Computed values

Within RPBE//rev-vdW-DF2, the reaction Ru(cymene)(chd)* → Ru(cyclo[C(CH(CH3)2)CHCHC(CH2)CHCH])(chd)* + H* on Ru(0001) precovered with 5.0 H per nm² (1.59 nm² cell, chd: 1,3-cyclohexadiene, cymene: p-cymene) (remark: the search may have missed a lower arrangement of the layer; the reactant is unbound in this method, so this means little) is found to have an activation energy (Ea) relative to the adsorbed reactant state of 0.40 eV. Substitutional Ni on the C site (Ni_C) in 4H-SiC (Wyckoff 2a site with 4 Si neighbours, mean distance 1.89 Å, chemical potentials set to the elemental phases) was studied in HSE06 (remark: a hybrid suits this metal reservoir poorly; not checked against measurements), where its formation energy in the -2 charge state with the Fermi level at the valence band maximum equals 10.97 eV. Within HSE06-D3(BJ)//r2SCAN+rVV10, the reaction BuSH → SBu* + H* (by S-H scission; BuSH = butanethiol) on F-terminated amorphous HfO2 (6.7 F nm⁻²) (A = 1.19 nm² per cell) (remark: r2SCAN+rVV10 missed its lab check on barriers; includes a rearrangement of the surface; one patch of a glass that a learned potential made; the slab has a lower form) is found to have an activation energy from the adsorbed state of 0.80 eV. An O atom (bonded to 3 In and 1 Ga; 3.01 Å from the defect) at interstitial H (charge +1; as a hydroxyl; nearest metals Ga at 2.4 Å, In at 2.6 Å, Ga at 2.9 Å, In at 3.0 Å and In at 3.2 Å) in amorphous oxide of In and Ga in the atomic ratio 1:1 was studied in r2SCAN (remark: such values missed their lab check; a learned potential made the glass), where its ¹⁷O quadrupolar coupling constant C_Q equals 2.15 MHz and its asymmetry ηQ of the quadrupole coupling tensor equals 0.56. Within r2SCAN, H interstitial defect in a low-density amorphous InGaZnO4 network (5.24 g cm⁻³) (defect charge -1, In–H bond of 1.70 Å, H to nearest O 2.36 Å) (remark: a learned potential made the glass; this method's wavenumbers just missed their lab check) is found to have a highest H vibrational frequency in the harmonic approximation of 1887 1/cm and a Bader charge of H of -0.25 e. a substrate-free alpha-Al2O3 film (R-3c corundum) with (0001) orientation and 7 layers of cations (indexed on a 4.8 × 4.8 × 13.0 Å cell, 2×2 cell, bare, doped with 1 Y for Al per 78 Å² cell, dopants in the second cation layer) was studied in r2SCAN on r2SCAN+rVV10 geometries (remark: the same calculation in r2SCAN+rVV10 missed its lab check), where its energy change on moving Y from the middle of the film to this layer (negative if favorable) equals -0.166 eV per Y. the Mg + Pt system (two neutral atoms in free space) (most stable electronic state found, E = 0 for the dissociated atoms) was studied in scalar-relativistic Hartree-Fock (remark: not checked against measurements; lacks spin-orbit coupling, which matters here), where its energy relative to the separated atoms at R = 0.9 Å equals 175.4 eV, its energy relative to the separated atoms at R = 1 Å equals 111.7 eV, its energy relative to the separated atoms at R = 1.1 Å equals 71.68 eV, its energy relative to the separated atoms at R = 1.2 Å equals 45.97 eV, its energy relative to the separated atoms at R = 1.3 Å equals 29.89 eV and its energy relative to the separated atoms at R = 1.4 Å equals 19.54 eV. A surface Ti atom (bonded to 5 N, and to O of the adsorbate; 0.1 Å below the adsorbate-free surface's top heavy atom; one of 4 alike) beside intact adsorbed Mo(CO)6 on bare (100) face of TiN (adsorbate coverage of 0.86 per nm²) was studied in r2SCAN ΔSCF on r2SCAN+rVV10 geometries (remark: its lab check passed, but had no case like this; its calibration, in a metal, may not carry over), where its Ti 2p3/2 binding energy (referenced to the Fermi level, calibrated to one measured line) equals 454.93 eV. Within HSE06 on r2SCAN+rVV10 geometries, a rutile cell of 16 TiO2 formula units with 2 Ti replaced with Al and 1 O atom removed (lowest-energy configuration found, (101) film under +2% biaxial strain, space group P1) (remark: not checked against measurements; the rutile cell can't hold a distortion that may lower it; for one orientation of the dopants) is found to have a calculated Eg of 3.60 eV. Within ωB97X-D3(BJ), gaseous InMe2(NHtBu) (name: (tert-butylamido)dimethylindium) is found to have an In partial atomic charge (Hirshfeld) of 0.58 e, a q_Hirshfeld per Me ligand of -0.19 e and a Hirshfeld charge on the tert-butylamido ligand of -0.22 e. An O atom (bonded to 1 Ga and 2 Zn; 2.91 Å from the defect) at an O vacancy (charge +2; the missing O was bonded to 1 In and 3 Ga; nearest metals Ga at 2.2 Å, In at 2.3 Å, Ga at 2.5 Å, Ga at 2.6 Å and Ga at 3.0 Å) in a-InGaZnO (In:Ga:Zn = 1:3:2) was studied in r2SCAN (remark: not checked against measurements; a learned potential made the glass; without the cell's charged background, about 0.2 eV higher per unit of positive charge; with the core hole its sign may differ), where its O 1s XPS binding energy shift (initial-state approximation) referenced to the mean of all O sites in the defect-free film equals -0.23 eV and its defect-induced initial-state shift in the O 1s binding energy of the same atom equals -0.09 eV. The Si–vacancy complex (Si_Al–v_Al) in θ-Al2O3 (C2/m) (most stable configuration of each charge state) was studied in DD-r2SCAN (remark: not checked against measurements), where its ΔV_rel (q = -2, EF = EV) equals -2.9 Å^3, its relaxation volume at charge -2, Fermi level at the bottom of the conduction band equals -17.4 Å^3, its ∂E^f/∂ε_biax, (001) plane, tensile ε > 0, q = -2, EF = VBM equals 175 meV/% and its formation energy change per unit tensile strain under [100] uniaxial stress, q = -2, EF at the valence band maximum equals -85 meV/%. A free-standing 0.83 nm thick (010) film of NiSi (Pnma) (5 atomic layers, 300 K, current along [100]) was studied in PBEsol on rescaled r2SCAN geometries (remark: not checked against measurements), where its ballistic conductance per unit width equals 5.63 G₀/nm, its conductance per unit cross-section in the ballistic limit equals 0.524 ×10¹⁵ S/m², its ballistic conductance per unit area normalised by its bulk value equals 0.801 and its σ/σ_bulk in the constant relaxation time approximation with τ = τ_bulk equals 0.511. Substitutional Ti on the Zr site (Ti_Zr) in m-ZrO2 (charge +1, spin 1/2, about C1 symmetry, nucleus: O with 1 Ti at 1.86 Å and 2 Zr at 2.19 to 2.24 Å, 2.61 Å from the atom with the most spin) was studied in r2SCAN on HSE06 geometries (remark: a lower, rearranged state exists), where its ¹⁷O NQCC equals -1.87 MHz and its N↑ − N↓ in the atom's Voronoi cell equals 0.100 electrons. the vapor-phase ligand metathesis of SiH(CH3)3 with SiH2Cl2 giving SiHCl(CH3)2 and SiH2ClCH3 was studied in ωB97M-V//ωB97X-D3(BJ) (remark: not checked against measurements), where its enthalpy of reaction at 298 K equals -20.7 kJ/mol, its ΔrG(100 °C, 1 bar) equals -26.2 kJ/mol, its ΔrG(200 °C, 1 bar) equals -27.7 kJ/mol, its ΔrG(300 °C, 1 bar) equals -29.3 kJ/mol and its ΔrG(400 °C, 1 bar) equals -30.8 kJ/mol. polar o-Hf0.5Zr0.5O2 with 3.12% of the cations replaced by Ca and 1.56% of the O sites left vacant as compensation ((111)-oriented film at -3% biaxial strain, single Zr16Hf15CaO63 special quasirandom structure) was studied in PBEsol (remark: not checked against measurements), where its mean static relative permittivity at constant strain equals 24.2, its out-of-plane static relative permittivity of the film, strain-clamped equals 26.3, its average high-frequency dielectric constant ε∞ equals 5.27, its static dielectric constant along the long a axis at fixed strain equals 19.9, its static dielectric constant along b at fixed strain equals 24.4 and its static relative permittivity εr along the polar c-axis at constant strain equals 28.1. Nb-N bond breaking by aqueous HCl etchant on surface-oxidized Nb nitride (surface cluster model NbO(OH)2-NHNbO(OH)2) (microsolvated by 3 additional H2O, c(preassociated etchant) = 1 mol/L, entering ligand first adds to the metal center) was studied in PBE0-D3(BJ)/SMD//B3LYP-D4 (remark: this method missed its lab check; rough, as its top isn't a saddle; the metal has fewer neighbors than in many solids, so may react far more easily than its film; the metal may hold too few waters; ωB97M-V's barriers on metals are below measured ones; forms with a further bridge, which can be much lower, were left out), where its Gibbs energy of activation at 25 °C taken as the largest increase from the reactants or any preceding minimum equals 24.8 kJ/mol and its log10 of the pseudo-first-order Eyring rate constant per bond in s⁻¹ at 25 °C and 1 mol/L preassociated etchant equals 8.5. a vacuum-separated Hf0.5Zr0.5O2 (011) slab containing 8 cation planes and constructed from the non-centrosymmetric orthorhombic structure (space group Pca2_1) (polar axis along c, alternating Hf and Zr planes, 3 NH3 adsorbed per 37 Å² surface cell on each side) was studied in LDA on r2SCAN+rVV10 geometries (remark: not checked against measurements), where its energy of the parent bulk crystal relative to the bulk monoclinic (P21/c) phase equals 43.3 meV per cation. the aqueous reaction with reactants Br2 and Te(GeH3)(GeH2OH) and products TeBr(GeH3) and GeH2Br(OH) (1 M undissociated species in pure water, implicit solvent only) was studied in DLPNO-CCSD(T)/CBS//B3LYP-D4 plus ωB97M-V/SMD solvation (remark: checked against only a few measurements), where its G(products) − G(reactants) at 25 °C equals -145.9 kJ/mol. Within HSE06, C on O's site in alpha-quartz SiO2 (P3221) (net spin 2 μB at charge 0 and 1 μB at charge -1) (remark: such values missed their lab check) is found to have a relaxation energy in charge state 0, from the equilibrium geometry of charge state -1 of 1.33 eV, a SHR in charge state 0, from the geometry of charge state -1 of 27, an energy of the effective phonon mode at charge 0, 1D configuration coordinate for the 0/-1 transition of 42 meV, a relaxation energy in charge state -1, from the equilibrium geometry of charge state 0 of 1.31 eV, a SHR in charge state -1, from the geometry of charge state 0 of 27 and an energy of the effective phonon mode at charge -1, 1D configuration coordinate for the 0/-1 transition of 41 meV. Within ωB97M-V//ωB97X-D3(BJ), removal of one neutral hydrogen atom from gaseous SnHCl2⁻ to leave SnCl2⁻ (remark: not checked against measurements) is found to have a ΔE_diss(0 K) of 2.70 eV. the gas-phase electron-impact dissociative ionization e + MgCl(SH) → MgCl⁺ + SH + 2e was studied in r2SCAN-D4//ωB97X-D3(BJ) (remark: not checked against measurements), where its thermodynamic energy threshold E_thr at 0 K equals 11.21 eV. Within r2SCAN on r2SCAN+rVV10 geometries, the reaction Ti-O + H2 → Ti-H + H-O of one molecule with one Ti-O bond in TiO2 glass (for one representative 1.92 Å Ti–O bond, attacked Ti coordinated by 6 O, leaving O by 3 Ti, at 97° and 155° to the breaking bond) (remark: the same calculation in r2SCAN+rVV10 missed its lab check on reaction energies; a learned potential made the glass; the search is unsure in glasses with a metal; reducing the cations instead may be far more favourable; the attacked bond doesn't fully break) is found to have an energy change on reaction, starting from the free gas and the gas-free glass (negative when favoured) of 1.42 eV. Within PBE0-D3(BJ)//ωB97X-D3(BJ), SiBr3⁻ formation by electron attachment to gas-phase SiClBr3 with loss of a neutral chlorine atom (remark: not checked against measurements) is found to have a thermodynamic energy threshold E_thr at 0 K of 1.39 eV.